First-principles data

formula; system; functional; remark; recoil energy threshold [eV]; minimum recoil energy for ejection over the removal energy at frozen geometry
pristine Ru(0001) after an uptake of 5.3 Cl atoms nm⁻²; recoil ejection of RuCl from the surface, kick along the outward normal to the group fragment of 1 Ru and 1 Cl as a whole with ligands that it shared with its neighbours, which has 9 Ru-Ru and 2 Cl-Ru bonds to the surface and whose Ru lies 1.96 Å below the highest atom, 0.76 nm² cell at 0 K; r²SCAN molecular dynamics; "this method missed its lab check on differences between elements' cohesive energies; the threshold for a recoil of one of its atoms alone could be quite different"; 9.08; 1.07
pristine Al(110) after an uptake of 17.8 F atoms nm⁻²; recoil ejection of F from the surface, kick along the outward normal to the F atom, which has 2 F-Al bonds to the surface and is outermost, 0.90 nm² cell at 0 K; r²SCAN molecular dynamics; "this method missed its lab check on differences between elements' cohesive energies; the fragment may still share charge with the slab where its flight was stopped"; 9.80; 1.23